When Br1 O9 V4 (Cm) (two dopants in close proximity) is calculated with HSE06, the calculated largest energy gap near the Fermi level is 1.153 eV, the calculated HOMO-LUMO gap is 0.755 eV, the total spin magnetic moment of the cell is 2 μB and the maximum local spin moment is 0.978 μB.
When F6 Ge1 Li1 Rb1 (P312) is calculated with HISS+SOC (remark: doubtful), the reciprocal of the direction-averaged inverse hole effective mass is 5.829 m₀.
We ran PET-OMat-S (machine-learned potential) on a Vac_Te^0 center (site 1 of 4) in Ga1 In4 Se1 Te4 (Imm2) (30 atoms per supercell, pure elements as reference) and found that its E_f is 1.34 eV.
When a Vac_C^0 center in C1 Hf2 N3 Nb2 (P2/m) (periodic cell with 32 atoms) is calculated with r²SCAN, the mean radial shift ⟨Δr⟩ of the defect's first neighbours (negative if inward) is 0.037 Å and the maximum host-atom displacement is 0.069 Å.